First-principles data

According to r2SCAN ΔSCF on r2SCAN+rVV10 geometries, a surface Ni atom (bonded to 6 Al and 4 Ni, and to Cl of the adsorbate; 0.2 Å below the adsorbate-free surface's top heavy atom; one of 2 alike) beside reacted SiMeCl3 (split into CH3Cl2Si (on Ni) and Cl (on Al and Ni)) on clean NiAl(110) (coverage 1.08 × 10¹⁴ cm⁻²) (remark: its lab check passed, but had no case like this; other products may be lower) has a Ni 2p3/2 core-electron binding energy (CEBE) from E_F on a scale anchored to one measured line of 852.45 eV, a Ni 2p3/2 binding energy shift relative to the substrate peak of -0.42 eV, an initial-state term of ΔE_B(Ni 2p3/2) relative to the substrate line of -0.38 eV and a ΔBE_final(Ni 2p3/2) vs. substrate peak of -0.04 eV.
At the RPBE ΔSCF on r2SCAN+rVV10 geometries level, a surface Ni atom (bonded to 6 Si, and to Mo of the adsorbate; 1.3 Å below the adsorbate-free surface's top heavy atom) beside intact adsorbed MoO2Cl2 on clean NiSi(010) surface (indexed in Pnma with b as the shortest axis) (coverage 0.89 × 10¹⁴ cm⁻²) (remark: its lab check passed, but had no case like this; the thin slab distorts; the surface is metastable, as it has a lower form; its calibration, in a metal, may not carry over) shows a Ni 2p3/2 core-electron binding energy (CEBE) from E_F on a scale anchored to one measured line of 853.48 eV.